compound	symmetry	system	theory	remark	formation energy [eV]
SiCO$_{4}$	C222$_{1}$, No. 20	neutral O vacancy (V$_{\mathrm{O}}$) (site 2 of 2), vs. pure elements, 24 atoms/cell	LDA	doubtful: it includes the strain energy of another functional's geometry	4.93
indium gallium phosphide (In$_{5}$GaP$_{6}$)	P3m1, No. 156	neutral native Ga interstitial (Ga$_{\mathrm{i}}$), vs. pure elements, 36 atoms/cell	PBE	-	2.21
ScGe$_{2}$SbTe$_{5}$	P3m1, No. 156	neutral antisite Sc on the Sb sublattice (Sc$_{\mathrm{Sb}}$), vs. pure elements, 36 atoms/cell	SevenNet-0 (machine-learned potential)	doubtful: it includes the strain energy of another functional's geometry	-2.11
ordered GeS$_{0.5}$Te$_{0.5}$	Cm, No. 8	neutral Te vacancy (V$_{\mathrm{Te}}$) (site 2 of 2), vs. pure elements, 32 atoms/cell	TPSS	doubtful: it includes the strain energy of another functional's geometry	1.34
manganese iron vanadium oxide (MnFeV$_{2}$O$_{7}$)	C2, No. 5	neutral O vacancy (Vac$_{\mathrm{O}}$) (site 4 of 4), vs. pure elements, 33 atoms/cell	PBE	-	3.92
As$_{2}$O$_{5}$	Fdd2, No. 43	neutral O vacancy (V$_{\mathrm{O}}$) (site 3 of 3), O-rich case, periodic cell with 28 atoms	PBEsol	-	2.20
sulvanite-type TaCu$_{3}$Se$_{4}$	P-43m, No. 215	neutral Se vacancy (V$_{\mathrm{Se}}$), vs. pure elements, 32 atoms/cell	PBEsol	-	3.87
ZnCd$_{5}$S$_{2}$Se$_{4}$	P3m1, No. 156	neutral antisite Se on the S sublattice (Se$_{\mathrm{S}}$) (site 2 of 2), vs. pure elements, 36 atoms/cell	PBEsol	-	0.13
platinum bismuth sulfide (Pt$_{3}$Bi$_{2}$S$_{2}$)	I2$_{1}$3, No. 199	neutral S vacancy (V$_{\mathrm{S}}$), vs. pure elements, 28 atoms/cell	PBE	-	1.60
Mg6CdZnO8	P4/mmm	neutral Cd-on-Mg antisite (site 1 of 3), 32-atom cell, from the pure elements	LDA	doubtful: it includes the strain energy of another functional's geometry	3.31
ordered Li$_{6}$W$_{0.5}$Mo$_{0.5}$N$_{4}$	P-4m2, No. 115	neutral N vacancy (V$_{\mathrm{N}}$) (next to 6 Li and 1 Mo), vs. pure elements, 44 atoms/cell	PBEsol	-	3.72
cadmium calcium oxide (CdCaO$_{2}$)	P-4m2, No. 115	neutral Ca vacancy (V$_{\mathrm{Ca}}$), vs. pure elements, 32 atoms/cell	PBEsol	-	9.08
hexagonal WSi2	P6222	neutral Si vacancy, 27-atom cell, W-rich	r2SCAN	doubtful: it includes the strain energy of another functional's geometry	0.65
ordered InP$_{0.125}$As$_{0.875}$	R3, No. 146	neutral antisite P on the As sublattice (P$_{\mathrm{As}}$) (site 2 of 3), vs. pure elements, 32 atoms/cell	PBE+D3(BJ)	doubtful: it includes the strain energy of another functional's geometry	0.08
magnesium zinc oxide (Mg$_{2}$ZnO$_{3}$)	P-3m1, No. 164	neutral O vacancy (V$_{\mathrm{O}}$) (next to 6 Mg), vs. pure elements, 24 atoms/cell	PBEsol	-	6.82
O3-NaRhO2	R-3m	neutral Rh-on-Na antisite, under -3% of biaxial strain in the (0001) plane, 28-atom cell, from the pure elements	PBEsol	-	5.05
Li-Al compound LiAl	I4$_{1}$/amd, No. 141	neutral Al vacancy (V$_{\mathrm{Al}}$), biaxially strained by -0.75% in the (001) plane, supercell of 32 atoms, aluminum-rich	r2SCAN	doubtful: it includes the strain energy of another functional's geometry	0.93
ordered K$_{0.5}$Li$_{0.5}$TaO$_{3}$	R3, No. 146	neutral native O interstitial (O$_{\mathrm{i}}$), vs. pure elements, 30 atoms/cell	PBE	doubtful: it includes the strain energy of another functional's geometry	1.27
Cu$_{3}$AgAs$_{4}$S$_{4}$	Pm, No. 6	neutral S vacancy (V$_{\mathrm{S}}$) (site 2 of 4), vs. pure elements, 24 atoms/cell	PET-OMAD-S (machine-learned potential)	-	1.96
magnesium cadmium zinc oxide (MgCdZnO$_{3}$)	Cm, No. 8	neutral H interstitial (H$_{\mathrm{i}}$), vs. pure elements, 36 atoms/cell	r2SCAN	-	0.88
Mg-In compound Mg$_{5}$In	P-62m, No. 189	neutral Mg vacancy (V$_{\mathrm{Mg}}$) (next to 3 In and 9 Mg), Mg-rich case, periodic cell with 36 atoms	PET-OMAD-S (machine-learned potential)	-	0.48
strontium zirconium ruthenium oxide (Sr$_{2}$ZrRuO$_{6}$)	I4/m, No. 87	neutral O vacancy (V$_{\mathrm{O}}$) (4-fold site), vs. pure elements, 30 atoms/cell	SevenNet-0 (machine-learned potential)	-	4.01
SnSiC2	P3m1	neutral Si vacancy (site 1 of 3), 36-atom cell, from the pure elements	PET-OMat-S (machine-learned potential)	-	6.54
AlIn3Ga2Te4S4	Pm	neutral Te vacancy (next to 2 Al, 1 Ga and 1 In), 28-atom cell, from the pure elements	r2SCAN+D3(BJ)-ATM	doubtful: it includes the strain energy of another functional's geometry	0.84
strontium scandium zirconium oxide (SrSc$_{2}$ZrO$_{6}$)	Pmc2$_{1}$, No. 26	neutral Sc vacancy (V$_{\mathrm{Sc}}$), vs. pure elements, 40 atoms/cell	r2SCAN+rVV10	doubtful: it includes the strain energy of another functional's geometry	13.79
hafnium zirconium sulfide (HfZr$_{2}$S$_{6}$)	P-3m1, No. 164	neutral Hf vacancy (V$_{\mathrm{Hf}}$), vs. pure elements, 36 atoms/cell	PET-OMat-S (machine-learned potential)	-	2.80
iridium zinc aluminum boride (Ir$_{4}$ZnAlB$_{4}$)	C2/m, No. 12	neutral B vacancy (V$_{\mathrm{B}}$) (site 1 of 2), vs. pure elements, 30 atoms/cell	PBEsol	-	1.38
TaGe2	P3212	neutral Ta vacancy, 27-atom cell, Ta-rich	r2SCAN	-	2.33
ordered W$_{0.5}$Mo$_{0.5}$SeS	P-6m2, No. 187	neutral antisite S on the W sublattice (S$_{\mathrm{W}}$), vs. pure elements, 24 atoms/cell	r2SCAN+rVV10	doubtful: it includes the strain energy of another functional's geometry	5.64
GeSSe	-	neutral Se vacancy (V$_{\mathrm{Se}}$) in a sheet, vs. pure elements, 36 atoms/cell	r2SCAN	doubtful: it includes the strain energy of another functional's geometry	0.24
wurtzite GaN	P63mc	neutral H interstitial, under +1% of biaxial strain in the (0001) plane, 36-atom cell, N-rich	PET-MAD-S 1.6 (machine-learned potential)	-	1.20
cubic Na$_{2}$S	-	neutral native S interstitial (S$_{\mathrm{i}}$), S-rich case, periodic cell with 48 atoms	MS2	doubtful: it includes the strain energy of another functional's geometry	0.51